crystal & symmetry & case & theory & magnetization M [μ_B/atom] & experimental value \\
\hline
GdV2Ge2 & I4/mmm & keeping the GdMn2Ge2 lattice & r²SCAN & 1.36 & - \\
NiCu & Pm-3m & - & PBEsol & 0.09 & - \\
Mn3Ga & Pm & +0.75% (001) biaxial strain & PBE & 0.00 & unstrained Mn3Ga (D022, I4/mmm): saturation moment per atom 0.26 μB \\
BiCo3F12 & Im-3m & - & PBE+U & 0.25 & - \\
FeAl2B6 & C2/m & - & PBEsol & 0.22 & - \\
MnIn2O4 & Fd-3m & -0.75% (001) biaxial strain & HSE06 & 0.00 & - \\
WReS3Se & P3m1 & - & PBE+D3(BJ) & 0.09 & - \\
CoPt2Ni & I-4m2 & - & PBE & 0.82 & - \\